Within r2SCAN, MgZn5SiO8 (Immm) (on the lattice of Zn5CdSiO8) is found to have a median optical transition energy of 9.536 eV.